crystal, symmetry, case, theory, remark, result
W3Pt, Pm-3n, on the lattice of Cr3Pt, DFT (PBEsol), -, electronic DOS in a window of about ±0.2 eV centered on the Fermi energy 0.638 states/eV per atom
Ir2Pt3Cu2, R3m, -, DFT (PBEsol), -, E_f 0.0 eV atom⁻¹
Mg3ZnGe2Si2O12, P1, -, DFT (PBEsol), -, E_f -2.4 eV atom⁻¹
MnPd4, P-1, -0.5% uniaxial strain along [010], DFT (PBEsol), -, electronic DOS in a window of about ±0.4 eV centered on the Fermi energy 1.086 states/eV per atom; largest local magnetic moment (spin contribution) 3.807 μ_B; strain-induced change in total energy 0.196 meV atom⁻¹; uniaxial tensile stress (negative in compression) -0.887 GPa
BiCN2F, Cmcm, -, HSE06 hybrid DFT, -, computed energy gap 2.4 eV
Fe4STe3, P4mm, -, vdW-DF-cx, -, electronic DOS in a window of about ±0.2 eV centered on the Fermi energy 0.885 states/eV per atom; spin polarization near EF 23.43 %; largest local magnetic moment (spin contribution) 2.265 μ_B
zircon-type LuVO4, -, "+3% biaxial strain in the (001) plane, other dimensions held", PET-MAD-S 1.6 (machine-learned potential), -, strain-induced change in total energy 19.76 meV atom⁻¹; mean in-plane normal stress in the tension-positive convention 7.562 GPa
TiN, P-6m2, -, DFT-LDA, -, net spin moment 0.0 Bohr magnetons per atom
SnSeTe, C2/m, on the lattice of PtSeTe, HSE06 hybrid DFT, -, electronic DOS in a window of about ±0.2 eV centered on the Fermi energy 0.267 states/eV per atom
Ag2SiS3, Cc, -, DFT (PBEsol), -, average volume per atom 20 Å³/atom
ZrWCr4, Pmma, -, PET-OMat-S (machine-learned potential), -, arithmetic mean of the Voigt and Reuss shear moduli 58.17 GPa; Hill Young's modulus EH 160.1 GPa; Poisson's ratio from the Hill-averaged bulk and shear moduli 0.376; polycrystalline longitudinal elastic wave velocity vl 5.545 km s⁻¹; aggregate shear-wave velocity VS 2.472 km s⁻¹; ΘD (elastic) 344.2 K
Pb7SSe5Te, R3m, "+3% uniaxial strain along [0001], other dimensions held", r2SCAN meta-GGA, -, strain-induced change in total energy 5.978 meV atom⁻¹; uniaxial tensile stress (negative in compression) 2.159 GPa
Nb6Mg3Ag, Amm2, -, DFT (PBEsol), -, electronic DOS in a window of about ±0.2 eV centered on the Fermi energy 0.736 states/eV per atom; arithmetic mean of the Voigt and Reuss shear moduli 45.29 GPa; Hill Young's modulus EH 117.5 GPa; Poisson's ratio from the Hill-averaged bulk and shear moduli 0.297; polycrystalline longitudinal elastic wave velocity vl 4.864 km s⁻¹; aggregate shear-wave velocity VS 2.611 km s⁻¹
ordered Ba0.75Sr0.25PdTe, C2, "+1.5% biaxial strain in the (010) plane, other dimensions held", r2SCAN meta-GGA, -, mean nearest-neighbour distance 2.990 Å; shortest Te–neighbor distance in the first coordination shell 2.704 Å; distance from tellurium to the furthest atom in its first coordination sphere 2.749 Å
ZrTi2SnSe8, P2, -, rev-vdW-DF2, -, average volume per atom 24 Å³/atom
ordered Hf1.5Ti1.5Ni2Zn, I4/mmm, I4/mmm order with 78% unlike pairs, r2SCAN meta-GGA, -, average volume per atom 15 Å³/atom
YPd2Sb, P63/mmc, -, MS0, -, electronic DOS in a window of about ±0.2 eV centered on the Fermi energy 0.583 states/eV per atom
Ca2Ni2Cu, Immm, -, PBEsol+DMFT, -, maximum long-time d-shell magnetic moment in the paramagnetic phase 0.070 μ_B; largest unscreened (instantaneous) d-shell local moment 0.895 μ_B; quasiparticle mass enhancement 1.228
CoPtNi2, I-4m2, -, PET-OMat-S (machine-learned potential), without LO-TO splitting, maximum zone-center phonon frequency (no LO-TO splitting) 241 1/cm
MnCo3, P63/mmc, -, r2SCAN meta-GGA, -, average volume per atom 12 Å³/atom
GaAl5P5As, P3m1, -2.4% biaxial strain in the (0001) plane, sX-LDA, -, computed minimum direct energy gap 2.495 eV
CaSc2FeO6, R-3, -, AM05+U+SOC, -, computed energy gap 0.0 eV
InSiO3, P-31m, -, DFT-LDA, -, computed minimum direct energy gap 1.896 eV
IrNi3Ge2Si2, Amm2, -, SevenNet-0 (machine-learned potential), doubtful: it relaxed to a cell whose proportions differ from the given one's by over 8%, E_f -0.4 eV atom⁻¹